Calculated properties

crystal, space group, theory, result
orthorhombic Sr2Au4Zn5 intermetallic, Fmmm, r2SCAN, "ε″ (interband, 3 eV) 7.2; ε″ (interband, 5 eV) 4.2"
cubic Sc12Cu6In intermetallic, Im-3, r2SCAN, "ε″ (interband, 0.5 eV) 52; ε″ (interband, 0.75 eV) 58; ε″ (interband, 1 eV) 45; ε″ (interband, 1.25 eV) 34; ε″ (interband, 1.5 eV) 26; ε″ (interband, 2 eV) 17"